| Formula | Symmetry | System | Theory | Remark | Result |
|---|---|---|---|---|---|
| bixbyite indium(III) oxide | Ia3̄ | In-site Au (Au_In), In sublattice position coordinated by 6 O atoms, mean separation 2.18 Å, total spin magnetization 1 μB (charge state +1), 0 μB (charge state 0), metastable state of the 0 defect | DD-r2SCAN | one charge is never the lowest (negative U); the host also self-traps holes; such values missed their lab check | vertical emission energy if radiative (hole capture at charge 0) 0.87 eV; vertical photoionization energy (hole release from charge +1) 3.29 eV |
| BN (boron nitride) | F4̄3m | N-site C (C_N), total magnetic moment 0 μB for q = +1 and 1 μB for q = 0 | DFT (r2SCAN) | one charge would lose its carrier to a band; such energies were too low in their lab check | vertical emission energy if radiative (electron capture at charge +1) 4.72 eV; vertical photoionization energy (hole release from charge +1) 0.27 eV |
| diamond cubic Si | Fd-3m | Bi on Si's site next to Te on Si's site, net spin 1 μB at charge +2 and 0 μB at charge +1 | DFT (r2SCAN) | one charge is never the lowest (negative U); it has rearranged away from the named sites; the pair isn't bound at some charges; one charge would lose its carrier to a band; such energies were too low in their lab check | vertical emission energy if radiative (electron capture at charge +2) 0.50 eV; vertical photoionization energy (hole release from charge +2) 0.27 eV |
| alpha-quartz silica | P3₂21 | S–Zr defect pair (S_O–Zr_Si), total magnetic moment 1 μB for q = +1 and 0 μB for q = 0 | DD-r2SCAN | it has rearranged away from the named sites; such values missed their lab check | vertical emission energy if radiative (electron capture at charge +1) 5.02 eV; vertical photoionization energy (electron release from charge 0) 8.29 eV; vertical emission energy if radiative (hole capture at charge 0) 2.29 eV; vertical photoionization energy (hole release from charge +1) 5.56 eV |
| rutile titanium dioxide | P4₂/mnm | Ti-site Tc (Tc_Ti), total magnetic moment 2 μB for q = +1 and 3 μB for q = 0 | hybrid DFT (HSE06) | depends on the cell's size; the host also self-traps holes; such energies were too low in their lab check | vertical emission energy if radiative (hole capture at charge 0) 0.59 eV; vertical photoionization energy (hole release from charge +1) 2.45 eV |
| 4H-silicon carbide | P6₃mc | Si–O defect pair (Si_C–Oᵢ), cubic-like C lattice site (k), N↑ − N↓ = 0 at charge +2 and 1 at charge +1 (moments in μB), local-minimum but not lowest-energy structure at charge +2 | DD-r2SCAN | one charge is never the lowest (negative U); such values missed their lab check | vertical emission energy if radiative (electron capture at charge +2) 0.81 eV; vertical photoionization energy (electron release from charge +1) 3.30 eV; vertical emission energy if radiative (hole capture at charge +1) 0.20 eV; vertical photoionization energy (hole release from charge +2) 2.69 eV |
| alpha-Al2O3 | R-3c | C on O's site next to a vacancy of O, net spin 1 μB at charge +1 and 0 μB at charge 0, in a metastable form at charge +1 | DD-r2SCAN | such values missed their lab check | vertical emission energy if radiative (electron capture at charge +1) 3.63 eV; vertical photoionization energy (electron release from charge 0) 6.29 eV; vertical emission energy if radiative (hole capture at charge 0) 3.86 eV; vertical photoionization energy (hole release from charge +1) 6.52 eV |
| GaN (gallium nitride) | - | Zn–vacancy defect pair (Zn_Ga–Vac_Ga), total magnetic moment 3 μB for q = -1 and 2 μB for q = -2 | DFT (r2SCAN) | the spin is unsure; the pair isn't bound at some charges; such energies were too low in their lab check | vertical emission energy if radiative (electron capture at charge -1) 0.75 eV; vertical photoionization energy (electron release from charge -2) 1.49 eV; vertical emission energy if radiative (hole capture at charge -2) 0.87 eV; vertical photoionization energy (hole release from charge -1) 1.61 eV |
| GaAs (gallium arsenide) | - | vacancy–H defect pair (Vac_As–Hᵢ), total magnetic moment 1 μB for q = +1 and 0 μB for q = 0 | DFT (r2SCAN) | one charge is never the lowest (negative U); such energies were too low in their lab check | vertical emission energy if radiative (electron capture at charge +1) 0.14 eV; vertical photoionization energy (hole release from charge +1) 0.81 eV |
| beta-silicon nitride | - | vacancy–H defect pair (Vac_Si–Hᵢ), total magnetic moment 1 μB for q = 0 and 0 μB for q = -1 | DFT (r2SCAN) | such energies were too low in their lab check | vertical emission energy if radiative (electron capture at charge 0) 3.68 eV; vertical photoionization energy (hole release from charge 0) 1.31 eV |
| rutile GeO2 | P42/mnm | Ga on Ge's site, net spin 1 μB at charge 0 and 0 μB at charge -1 | DD-r2SCAN | such values missed their lab check | vertical emission energy if radiative (electron capture at charge 0) 2.60 eV; vertical photoionization energy (hole release from charge 0) 2.40 eV |
| m-hafnia | - | oxygen divacancy (Vac_O–Vac_O), 4-fold Hf-coordinated O site (mean distance 2.20 Å) and 4-fold Hf-coordinated O site (mean distance 2.20 Å), total magnetic moment 0 μB for q = -2 and 1 μB for q = -3 | HISS | the spin is unsure; a lower electronic state was found; the host also self-traps holes; such values missed their lab check | vertical emission energy if radiative (hole capture at charge -3) 5.77 eV |
| Ge (germanium) | - | Si–vacancy pair (Si_Ge–Vac_Ge), total magnetic moment 1 μB for q = -1 and 2 μB for q = -2 | DD-r2SCAN | the spin is unsure; the pair isn't bound at some charges; such values missed their lab check | vertical emission energy if radiative (electron capture at charge -1) 0.31 eV; vertical photoionization energy (electron release from charge -2) 0.38 eV; vertical emission energy if radiative (hole capture at charge -2) 0.32 eV; vertical photoionization energy (hole release from charge -1) 0.39 eV |
| monoclinic ZrO2 | P21/c | Ir on Zr's site, net spin 1 μB at charge 0 and 0 μB at charge -1 | DFT (r2SCAN) | such energies were too low in their lab check | vertical emission energy if radiative (electron capture at charge 0) 1.38 eV; vertical photoionization energy (electron release from charge -1) 2.89 eV |
| HfZrO₄ (HZO) | Pc | W–H defect pair (W_Hf–Hᵢ), M_tot = 1 μ_B at q = 0, M_tot = 2 μ_B at q = -1, metastable state at q = 0 | HISS | such values missed their lab check | vertical emission energy if radiative (electron capture at charge 0) 0.86 eV; vertical photoionization energy (electron release from charge -1) 3.22 eV |
| wurtzite AlN | P63mc | B on Al's site next to a vacancy of N, net spin 1 μB at charge +2 and 0 μB at charge +1 | hybrid DFT (HSE06) | such energies were too low in their lab check | vertical emission energy if radiative (electron capture at charge +2) 2.95 eV; vertical photoionization energy (electron release from charge +1) 5.27 eV; vertical emission energy if radiative (hole capture at charge +1) 0.32 eV; vertical photoionization energy (hole release from charge +2) 2.64 eV |
| beta-gallium(III) oxide | C2/m | Ti–H defect pair (Ti_Ga–Hᵢ), Ga sublattice position coordinated by 6 O atoms, mean separation 2.00 Å, total spin magnetization 0 μB (charge state +2), 1 μB (charge state +1), metastable state of the +1 defect | HISS | the pair isn't bound at some charges; the host also self-traps holes; such values missed their lab check | vertical emission energy if radiative (hole capture at charge +1) 2.24 eV; vertical photoionization energy (hole release from charge +2) 4.60 eV |
| zinc blende SiGe | F4̄3m | Si-site Au (Au_Si), ordered alloy, total magnetic moment 2 μB for q = +1 and 1 μB for q = 0 | DD-r2SCAN | the spin is unsure; a lower electronic state was found; such values missed their lab check | vertical emission energy if radiative (electron capture at charge +1) 0.81 eV; vertical photoionization energy (electron release from charge 0) 1.01 eV; vertical emission energy if radiative (hole capture at charge 0) 0.08 eV; vertical photoionization energy (hole release from charge +1) 0.29 eV |
| GaP (gallium phosphide) | - | Ga-site Rh (Rh_Ga), total magnetic moment 0 μB for q = +2 and 1 μB for q = +1 | DD-r2SCAN | such values missed their lab check | vertical emission energy if radiative (electron capture at charge +2) 2.04 eV; vertical photoionization energy (hole release from charge +2) 0.31 eV |
| MgO (magnesium oxide) | - | Mg-site Pb (Pb_Mg), total magnetic moment 0 μB for q = +2 and 1 μB for q = +1 | DFT (r2SCAN) | such energies were too low in their lab check | vertical emission energy if radiative (electron capture at charge +2) 2.17 eV; vertical photoionization energy (electron release from charge +1) 4.89 eV; vertical emission energy if radiative (hole capture at charge +1) 0.80 eV; vertical photoionization energy (hole release from charge +2) 3.52 eV |
| hexagonal lanthana | P3̄m1 | O-site N (N_O), M_tot = 0 μ_B at q = +7, M_tot = 1 μ_B at q = +6, metastable state at q = +6 | DFT (r2SCAN) | it has rearranged away from the named sites; one charge is never the lowest (negative U); an unsure charge correction; the host also self-traps holes; such energies were too low in their lab check | vertical emission energy if radiative (hole capture at charge +6) 1.85 eV; vertical photoionization energy (hole release from charge +7) 3.88 eV |
| rutile SnO2 | P42/mnm | Re atom occupying a Sn lattice site, μ_tot(q = +1) = 2 μB, μ_tot(q = 0) = 3 μB | DD-r2SCAN | such values missed their lab check | vertical emission energy if radiative (electron capture at charge +1) 0.18 eV; vertical photoionization energy (electron release from charge 0) 2.09 eV; vertical emission energy if radiative (hole capture at charge 0) 1.90 eV; vertical photoionization energy (hole release from charge +1) 3.81 eV |